Simulation summary

formula  system  method  remark  result
interstitial fluorine in amorphous indium gallium oxide (In:Ga = 1:1)  E_F − E_CBM = 0, Δμ = 0 with respect to ½F2  DD-PBE0  a learned potential made the glass; not checked against measurements  σ of the defect formation energy E^f over all sampled sites for q = -1 0.18 eV
an O vacancy in amorphous In-Sn oxide (In:Sn = 1:1)  Fermi level at the conduction band minimum, against ½O2  DFT-r2SCAN  a learned potential made the glass; not checked against measurements  σ of the defect formation energy E^f over all sampled sites for q = +2 0.71 eV
H_O (one H on an O site) in amorphous In-Hf-Zn oxide with In:Hf:Zn = 3:1:2  at E_F = E_CBM, against ½O2 and ½H2  DFT-r2SCAN  a learned potential made the glass; not checked against measurements  σ of the defect formation energy E^f over all sampled sites for q = +1 0.26 eV
N on O's site in amorphous In-Zn oxide (In:Zn = 5:1)  Fermi level at the conduction band minimum, against ½N2 and ½O2  DD-PBE0  a learned potential made the glass; not checked against measurements, and a related check on crystals missed  σ of the defect formation energy E^f over all sampled sites for q = -1 0.30 eV
an O vacancy in amorphous In-La oxide (In:La = 5:1)  Fermi level at the conduction band minimum, against ½O2  HISS  a learned potential made the glass; not checked against measurements  σ of the defect formation energy E^f over all sampled sites for q = +2 0.56 eV
interstitial hydrogen in amorphous tin zinc oxide (Sn:Zn = 1:1)  E_F − E_CBM = 0, Δμ = 0 with respect to ½H2  DFT-HSE06  a learned potential made the glass; not checked against measurements; some of its traps are shallow in r2SCAN, and may ionise in a larger cell  σ of the defect formation energy E^f over all sampled sites for q = -1 0.46 eV
interstitial Cl in amorphous In-Zn oxide (In:Zn = 1:5)  Fermi level at the conduction band minimum, against ½Cl2  DFT-HSE06  a learned potential made the glass; not checked against measurements  σ of the defect formation energy E^f over all sampled sites for q = -1 0.38 eV
interstitial H in amorphous In-Sn-Zn oxide (In:Sn:Zn = 4:1:1)  Fermi level at the conduction band minimum, against ½H2  DFT-HSE06  a learned potential made the glass; not checked against measurements  σ of the defect formation energy E^f over all sampled sites for q = +1 0.26 eV; width (standard deviation) of the distribution of formation energies over sites for charge -1 (hydride centers only at -1) 0.34 eV
interstitial Cl in amorphous In-Ga-Zn oxide (In:Ga:Zn = 1:4:1)  Fermi level at the conduction band minimum, against ½Cl2  HISS  a learned potential made the glass; not checked against measurements  σ of the defect formation energy E^f over all sampled sites for q = -1 0.58 eV
interstitial chlorine in amorphous gallium zinc oxide (Ga:Zn = 1:1)  E_F − E_CBM = 0, Δμ = 0 with respect to ½Cl2  DFT-r2SCAN  a learned potential made the glass; not checked against measurements  σ of the defect formation energy E^f over all sampled sites for q = -1 0.48 eV
interstitial hydrogen in amorphous indium scandium oxide (In:Sc = 5:1)  E_F − E_CBM = 0, Δμ = 0 with respect to ½H2  HSE06 (relaxed in HSE06)  a learned potential made the glass; not checked against measurements  σ of the defect formation energy E^f over all sampled sites for q = +1 0.12 eV; width (standard deviation) of the distribution of formation energies over sites for charge -1 (hydride centers only at -1) 0.34 eV
an O vacancy holding one H in amorphous In-Sb oxide (In:Sb = 5:1)  Fermi level at the conduction band minimum, against ½O2 and ½H2  DFT-r2SCAN  a learned potential made the glass; not checked against measurements  σ of the defect formation energy E^f over all sampled sites for q = +1 0.33 eV
V_O in a-In-Ga-Sn-O (In:Ga:Sn = 1:1:1)  E_F − E_CBM = 0, Δμ = 0 with respect to ½O2  DFT-HSE06  a learned potential made the glass; not checked against measurements  σ of the defect formation energy E^f over all sampled sites for q = +2 0.71 eV
H_O (one H on an O site) in amorphous Al-Sn-Zn oxide with Al:Sn:Zn = 1:2:4  at E_F = E_CBM, against ½O2 and ½H2  DFT-HSE06  a learned potential made the glass; not checked against measurements  σ of the defect formation energy E^f over all sampled sites for q = +1 0.19 eV